DFT results

Co2CuRb4O7 (P-1) | r²SCAN+U shifted to the HSE06 gap | static index of refraction (electronic only) 1.82 | ε_∞ 3.32 | index of refraction at 589 nm 1.90 | birefringence in the long-wavelength limit 0.236 | birefringence at 589 nm 0.304 | Abbe number V_d 12
NbCa5N5 (Pbcm) | r²SCAN shifted to the HSE06 gap | static index of refraction (electronic only) 2.35 | ε_∞ 5.50 | index of refraction at 589 nm 2.50 | birefringence in the long-wavelength limit 0.032 | birefringence at 589 nm 0.049 | energy at which direct absorption first reaches 1 per micrometre 2.81 eV
C8H4N16O2 (P21/c) | r²SCAN+rVV10 shifted to the HSE06 gap | static index of refraction (electronic only) 1.88 | ε_∞ 3.55 | index of refraction at 589 nm 1.98 | birefringence in the long-wavelength limit 0.180 | birefringence at 589 nm 0.151 | Abbe number V_d 9.9
GaBaLiN2 (C2/m) | r²SCAN shifted to the HSE06 gap | static index of refraction (electronic only) 2.47 | ε_∞ 6.09 | index of refraction at 589 nm 2.73 | birefringence in the long-wavelength limit 0.123 | birefringence at 589 nm 0.312 | energy at which direct absorption first reaches 1 per micrometre 1.96 eV
C12H12O3SeW (P-1) | r²SCAN+rVV10 shifted to the HSE06 gap | static index of refraction (electronic only) 1.96 | ε_∞ 3.85 | index of refraction at 589 nm 2.05 | birefringence in the long-wavelength limit 0.152 | birefringence at 589 nm 0.191 | Abbe number V_d 11
VLiCl3 (C2/m) | r²SCAN+U shifted to the HSE06 gap | static index of refraction (electronic only) 1.75 | ε_∞ 3.05 | index of refraction at 589 nm 1.77 | birefringence in the long-wavelength limit 0.028 | birefringence at 589 nm 0.030 | Abbe number V_d 44
CrFeCoO4 (P4122) | r²SCAN+U shifted to the HSE06 gap | static index of refraction (electronic only) 2.16 | ε_∞ 4.67 | index of refraction at 589 nm 2.25 | birefringence in the long-wavelength limit 0.018 | birefringence at 589 nm 0.026 | Abbe number V_d 17
ZrSr2Te4 (Pbam) | r²SCAN+rVV10 shifted to the HSE06 gap | static index of refraction (electronic only) 2.95 | ε_∞ 8.71 | index of refraction at 589 nm 3.74 | birefringence in the long-wavelength limit 0.275 | birefringence at 589 nm 0.724 | energy at which direct absorption first reaches 1 per micrometre 1.27 eV
AlAg5Cl8 (I-4m2) | r²SCAN+rVV10 shifted to the HSE06 gap | static index of refraction (electronic only) 1.78 | ε_∞ 3.17 | index of refraction at 589 nm 1.82 | birefringence in the long-wavelength limit 0.007 | birefringence at 589 nm 0.015 | Abbe number V_d 25
Ba2P7Br (P21/m) | r²SCAN+rVV10 shifted to the HSE06 gap | static index of refraction (electronic only) 2.65 | ε_∞ 7.00 | index of refraction at 589 nm 2.89 | birefringence in the long-wavelength limit 0.043 | birefringence at 589 nm 0.088 | energy at which direct absorption first reaches 1 per micrometre 2.66 eV
MoCa2BaN4 (Pbca) | r²SCAN shifted to the HSE06 gap | static index of refraction (electronic only) 2.36 | ε_∞ 5.57 | index of refraction at 589 nm 2.49 | birefringence in the long-wavelength limit 0.029 | birefringence at 589 nm 0.037 | Abbe number V_d 13
TiMnSr2O6 (Pm-3m) | r²SCAN+U shifted to the HSE06 gap | static index of refraction (electronic only) 2.38 | ε_∞ 5.68 | index of refraction at 589 nm 2.59 | energy at which direct absorption first reaches 1 per micrometre 2.45 eV | calculated energy difference ΔE (absorption onset minus band gap) 0.50 eV | energy at which direct absorption first reaches 10 per micrometre 2.84 eV
Na7O2At3 (I4/mmm) | r²SCAN shifted to the HSE06 gap | static index of refraction (electronic only) 1.91 | ε_∞ 3.64 | index of refraction at 589 nm 1.99 | birefringence in the long-wavelength limit 0.002 | birefringence at 589 nm 0.002 | Abbe number V_d 13
C17H17FO2 (P-1) | r²SCAN+rVV10 shifted to the HSE06 gap | static index of refraction (electronic only) 1.73 | ε_∞ 3.01 | index of refraction at 589 nm 1.77 | birefringence in the long-wavelength limit 0.259 | birefringence at 589 nm 0.302 | Abbe number V_d 23
B4CO4 (I-4) | r²SCAN shifted to the HSE06 gap | static index of refraction (electronic only) 1.87 | ε_∞ 3.50 | index of refraction at 589 nm 1.89 | birefringence in the long-wavelength limit 0.003 | birefringence at 589 nm 0.003 | Abbe number V_d 87
MoLi3Cl6 (P-31c) | r²SCAN+U shifted to the HSE06 gap | static index of refraction (electronic only) 1.85 | ε_∞ 3.41 | index of refraction at 589 nm 1.89 | birefringence in the long-wavelength limit 0.018 | birefringence at 589 nm 0.021 | Abbe number V_d 29
Rb3MnSc2S6 (C2/m) | r²SCAN shifted to the HSE06 gap | static index of refraction (electronic only) 2.37 | ε_∞ 5.61 | index of refraction at 589 nm 2.70 | birefringence in the long-wavelength limit 0.322 | birefringence at 589 nm 0.757 | energy at which direct absorption first reaches 1 per micrometre 1.46 eV
Ca2KBr5 (Immm) | r²SCAN+rVV10 shifted to the HSE06 gap | static index of refraction (electronic only) 1.80 | ε_∞ 3.24 | index of refraction at 589 nm 1.84 | birefringence in the long-wavelength limit 0.032 | birefringence at 589 nm 0.036 | Abbe number V_d 33
ferroelectric perovskite TiCdO3 (Pna21) | r²SCAN shifted to the HSE06 gap | static index of refraction (electronic only) 2.33 | ε_∞ 5.42 | index of refraction at 589 nm 2.42 | birefringence in the long-wavelength limit 0.031 | birefringence at 589 nm 0.038 | Abbe number V_d 19
Cs4GeS4 (P42/nmc) | r²SCAN+rVV10 shifted to the HSE06 gap | static index of refraction (electronic only) 1.92 | ε_∞ 3.69 | index of refraction at 589 nm 1.98 | birefringence in the long-wavelength limit 0.009 | birefringence at 589 nm 0.009 | Abbe number V_d 21
BiCsSeS (R3m) | r²SCAN+rVV10 shifted to the HSE06 gap | static index of refraction (electronic only) 2.83 | ε_∞ 8.01 | index of refraction at 589 nm 3.24 | birefringence in the long-wavelength limit 0.193 | birefringence at 589 nm 0.321 | energy at which direct absorption first reaches 1 per micrometre 2.46 eV
FeSrLiF6 (P21/c) | r²SCAN+U shifted to the HSE06 gap | static index of refraction (electronic only) 1.48 | ε_∞ 2.19 | index of refraction at 589 nm 1.49 | birefringence in the long-wavelength limit 0.013 | birefringence at 589 nm 0.014 | Abbe number V_d 58
Ra2OsO5(OH) (Cm) | r²SCAN shifted to the HSE06 gap | static index of refraction (electronic only) 2.18 | ε_∞ 4.76 | index of refraction at 589 nm 2.27 | birefringence in the long-wavelength limit 0.183 | birefringence at 589 nm 0.244 | energy at which direct absorption first reaches 1 per micrometre 1.47 eV
HgCa2Cl6 (C2/m) | r²SCAN+rVV10 shifted to the HSE06 gap | static index of refraction (electronic only) 1.79 | ε_∞ 3.22 | index of refraction at 589 nm 1.83 | birefringence in the long-wavelength limit 0.053 | birefringence at 589 nm 0.056 | Abbe number V_d 29
C30H28N2O4S4 (P-1) | r²SCAN+rVV10 shifted to the HSE06 gap | static index of refraction (electronic only) 2.09 | ε_∞ 4.35 | index of refraction at 589 nm 2.40 | birefringence in the long-wavelength limit 0.998 | birefringence at 589 nm 1.853 | energy at which direct absorption first reaches 1 per micrometre 1.87 eV
CsIn2TiBr6 (Cm) | r²SCAN+U+rVV10 shifted to the HSE06 gap | static index of refraction (electronic only) 2.35 | ε_∞ 5.54 | index of refraction at 589 nm 2.51 | birefringence in the long-wavelength limit 0.371 | birefringence at 589 nm 0.645 | energy at which direct absorption first reaches 1 per micrometre 1.27 eV
Tl2SeO4 (Pnma) | r²SCAN shifted to the HSE06 gap | static index of refraction (electronic only) 1.97 | ε_∞ 3.89 | index of refraction at 589 nm 2.03 | birefringence in the long-wavelength limit 0.025 | birefringence at 589 nm 0.029 | Abbe number V_d 25 [experiment: refractive index = 1.949 (orthorhombic, at 589 nm, least principal value)]
FeNa2Cl2F4 (C2/m) | r²SCAN+U shifted to the HSE06 gap | static index of refraction (electronic only) 1.69 | ε_∞ 2.85 | index of refraction at 589 nm 1.77 | birefringence in the long-wavelength limit 0.339 | birefringence at 589 nm 0.476 | energy at which direct absorption first reaches 1 per micrometre 2.42 eV
Cu2TeCl2 (P-1) | r²SCAN+rVV10 shifted to the HSE06 gap | static index of refraction (electronic only) 4.64 | ε_∞ 21.5 | birefringence in the long-wavelength limit 4.110 | birefringence at 589 nm 0.926 | energy at which direct absorption first reaches 1 per micrometre 0.56 eV | calculated energy difference ΔE (absorption onset minus band gap) 0.12 eV
LiRbGeF6 (P312) | r²SCAN shifted to the HSE06 gap | static index of refraction (electronic only) 1.37 | ε_∞ 1.88 | index of refraction at 589 nm 1.37 | birefringence in the long-wavelength limit 0.002 | birefringence at 589 nm 0.002 | Abbe number V_d 110
VCaF6 (C2/m) | r²SCAN+U shifted to the HSE06 gap | static index of refraction (electronic only) 1.48 | ε_∞ 2.18 | index of refraction at 589 nm 1.49 | birefringence in the long-wavelength limit 0.016 | birefringence at 589 nm 0.016 | Abbe number V_d 40
C12H8Br2CoN4 (Pnnm) | r²SCAN+rVV10 shifted to the HSE06 gap | static index of refraction (electronic only) 1.79 | ε_∞ 3.19 | index of refraction at 589 nm 1.84 | birefringence in the long-wavelength limit 0.333 | birefringence at 589 nm 0.375 | Abbe number V_d 17